Calculated properties

Formula	Method	Remark	Result	experiment
R-3m GeSb2Te4(0001) on F-43m AlSb(111)A, fit 2	r2SCAN+rVV10	-	work of interfacial separation 0.520 J/m²; shortest nearest-neighbor distance across the interface 2.79 angstrom; interface dipole (ID) 0.0791 eV	-
trigonal SnSe₂ (0001) covered by rhombohedral YOF (0001)	r2SCAN+rVV10 with HSE06 band edges	-	hole barrier from YOF into SnSe₂ -0.775 eV; electron barrier from SnSe₂ into YOF 4.62 eV	-
hexagonal WC (101̄0)/cubic PbTiO₃ (100) junction	r2SCAN+rVV10	-	shortest nearest-neighbor distance across the interface 2.14 angstrom; interface dipole (ID) 0.321 eV	-
P63mc ZnO(0001)A on P63/mmc InGaO3(0001)	r2SCAN+rVV10	-	work of interfacial separation 1.79 J/m²; shortest nearest-neighbor distance across the interface 1.80 angstrom; interface dipole (ID) -0.118 eV	-
O₄SiZn₂-II	HSE06 with spin-orbit coupling where it matters, averaged at 300 K, over all directions	-	HSE06 mean hole effective mass mh* 5.30 m_0	-
Fm-3m CdF2(111) on Fd-3m Si(111), fit 3	r2SCAN+rVV10	-	shortest nearest-neighbor distance across the interface 1.68 angstrom	-
Cmce P(010) on I4/mmm Ca4As2O(001)	r2SCAN+rVV10 with HSE06 band edges	-	hole barrier from P into Ca₄As₂O 0.161 eV; electron barrier from Ca₄As₂O into P -1.31 eV	-
Cu(111) on AlF3(11−20) (rhombohedral trifluoride structure)	r2SCAN+rVV10 with HSE06 band edges	-	n-type barrier height 1.79 eV	-
Pm-3m SrTiO3(100) on Fd-3m Ge(110), fit 3	r2SCAN+rVV10	-	work of interfacial separation 0.592 J/m²; shortest nearest-neighbor distance across the interface 1.93 angstrom; interface dipole (ID) -0.660 eV	-
Fm-3m K2SnCl6(100) on I4/mmm CaO2(001), fit 2	r2SCAN+rVV10 with HSE06 band edges	-	hole barrier from K₂SnCl₆ into CaO₂ -0.793 eV; electron barrier from CaO₂ into K₂SnCl₆ -2.21 eV	-
trigonal Ti₂O (011̄1)/trigonal SiO₂ (011̄1)	r2SCAN+rVV10 with HSE06 band edges	this method failed a lab check: a barrier's change between two metals on one substrate	n-type barrier height 2.63 eV; p-type barrier height 5.23 eV	-
hexagonal MoP (101̄0)/body-centered cubic Ta (110) junction	r2SCAN+rVV10	-	work of interfacial separation 4.84 J/m²; shortest nearest-neighbor distance across the interface 2.38 angstrom; contact potential across the interface 0.451 eV	-
cubic Ge (100) covered by cubic Si (100), fit 2	r2SCAN+rVV10 with HSE06 band edges	-	hole barrier from Si into Ge -0.902 eV; electron barrier from Ge into Si -0.457 eV	the interface of Si with Ge: valence band offset 0.81 eV (Ge's edge is the higher, strained Ge on (001) Si), conduction band offset 0.12 eV (Si's edge is the higher, 298 K, n-n heterojunction, Ge grown on cleaved Si, capacitance-voltage)
chalcopyrite MgGeP₂ (110) covered by cubic BaSe (100)	r2SCAN+rVV10 with HSE06 band edges	-	hole barrier from BaSe into MgGeP₂ -0.289 eV; electron barrier from MgGeP₂ into BaSe 0.293 eV	-
SnO₂ (101)/Au (111) interface	r2SCAN+rVV10 with HSE06 band edges	-	n-type barrier height 0.0654 eV	Au on SnO2: Schottky barrier for electrons 0.98 eV (298 K, photoresponse)
MoSeS/phosphorene van der Waals heterostructure	r2SCAN+rVV10	-	interlayer binding energy 18.8 meV/Å²; interlayer spacing 3.38 angstrom; interfacial dipole shift 0.0348 eV	-